First-principles data

* missing O atom with 2 H atoms added, near the boundary of amorphous Al₂O₃ on amorphous In₃GaZn₂O₈, 2.6 Å into the amorphous In3GaZn2O8 from interface 1: hybrid DFT (HSE06) (remark: one site in one model; the passivant doesn't stay bonded at the defect; includes a wider rearrangement of the stack; not checked against measurements) binding energy (positive if bound) relative to 2 separate atoms of interstitial H 5.3 Å into the amorphous In3GaZn2O8 (Fermi level at the CBM of amorphous In3GaZn2O8) -1.58 eV